First-principles data

hydroxylated monoclinic (-111) HfO2 with surface densities of 2.3 × 10¹⁴ cm⁻² terminal OH, 2.3 × 10¹⁴ cm⁻² bridging OH and 2.3 × 10¹⁴ cm⁻² H2O, surface O atom (bonded to 2 H and Hf; donating an H bond to F; 0.2 Å below the adsorbate-free surface's top heavy atom) beside reacted hexafluorobutadiene (split into F (on Hf) and C4F5 (on O)), coverage 0.76 per nm² by r2SCAN+rVV10 (remark: other products may be lower) => shortest bond length O-H 0.97 Å, longest bond length O-H 0.98 Å, bond length O-Hf 2.32 Å, hydrogen-bond length from H to its acceptor (donated to F) 1.84 Å
amorphous SiO2 surface model (OH coverage = 4.1 nm⁻²), band of the bend of OH bonded to Si (the higher in wavenumber of 2 such; one mode per cell) at the reacting site after the step O-H* + O-Hf(OH)3* → (O)2Hf(OH)2* + H2O (earlier: HfCl4 binds at O-H and loses Cl as HCl, then H2O replaces the grafted group's Cl with OH, releasing HCl (three times)), 1.5 nm² cell by GGA-PBEsol (remark: such values missed their lab check in r2SCAN+rVV10; one small patch, and a learned potential made the glass; the product may have lower forms) => harmonic wavenumber 1154 cm-1